Calculated properties

With HISS, we obtain for a regular Si-Si bond with added 2 H near the interface of SiO2 on Si(001) (0.2 Å into the a-SiO2 from interface 2) (remark: one site in one model; one charge is only metastable; the passivant doesn't stay bonded at the defect; the defect moves or rebonds away from this site; the same calculation in HSE06 missed its lab check) an energy of the +1/0 charge transition level above the valence-band maximum of silicon of -1.06 eV.